Simulation summary

## low-density a-InGaZnO4 (ρ = 5.53 g/cm³), O atom (neighbours Ga at 1.82 Å (which has 4 O), Zn at 1.98 Å (5 O), In at 2.14 Å (4 O); 2.4 Å from the defect) at an O vacancy (charge 0; the missing O was bonded to 1 In and 2 Ga; nearest metals Ga at 1.6 Å, In at 1.7 Å, Ga at 2.5 Å, Zn at 3.0 Å and Ga at 3.5 Å), broadening width 1 eV, energies corrected to reproduce the experimental peak in ZnO
r²SCAN with half a core hole results
remark: such values missed their lab check; a learned potential made the glass
O K-edge onset energy (σ = 0.25 Mb): 531.75 eV
centroid energy of the O K-edge absorption spectrum between 528 and 548 eV: 538.50 eV
energy of the 1st of 2 peaks in the oxygen K-edge X-ray absorption spectrum: 535.2 eV
energy of the 2nd of 2 maxima in the oxygen K-edge X-ray absorption spectrum: 538.0 eV